With PBEsol, we obtain for Cd₂MgSe₂Te(112̄0) surface (P3m1) (8.7-Å-thick slab) an electron affinity (EA) of 4.01 eV.
Calculations on orthorhombic Cu₂BaSe₂(010) surface (8.3-Å-thick slab) with HSE06 yield an electron affinity (EA) of 2.51 eV.
Calculations on ordered PbS₀.₅Te₀.₅(112̄0) surface (R3m) (8.5-Å-thick slab) with HSE06 yield an electron affinity (EA) of 3.19 eV.
With r²SCAN, we obtain for a two-dimensional (2D) nanosheet of ordered W₀.₅Mo₀.₅S₀.₅Se₁.₅ (Pm) (1 ML) (remark: doubtful) an electron affinity (EA) of 4.13 eV.
Calculations on ordered Ga₀.₂₅Al₀.₇₅P₀.₂₅Sb₀.₇₅(112̄0) surface (R3m) (10.6-Å-thick slab) with r²SCAN yield an electron affinity (EA) of 4.25 eV.
With HSE06, we obtain for the (11-20) surface of CdZn4SeTe4 (R3m) (6.4 Å film) an electron affinity (EA) of 3.32 eV.
Calculations on IrCs₂OCl₅(001) surface (Cmcm) (17.3-Å-thick slab) with r2SCAN+D3(BJ) yield an electron affinity (EA) of 5.02 eV.
Calculations on Y₃LaS₆(010) surface (P2₁/m) (4.0-Å-thick slab) with HSE06 yield an electron affinity (EA) of 3.13 eV.